First-principles data

| Formula | Space group | Case | Theory | Remark | Defect formation energy E^f for a mid-gap Fermi level [eV] |
|---|---|---|---|---|---|
| tetragonal lanthanum oxyfluoride | - | substitutional samarium on the lanthanum site ($\mathrm{Sm_{La}}$), defect formation energy minimized over growth conditions | r²SCAN with HSE06 band edges | - | 0.21 |
| double perovskite Ba$_{2}$ScTaO$_{6}$ | Fm$\bar{3}$m | substitutional fluorine on the oxygen site ($\mathrm{F_{O}}$), defect formation energy minimized over growth conditions | r²SCAN with HSE06 band edges | further charges may be stable | -0.96 |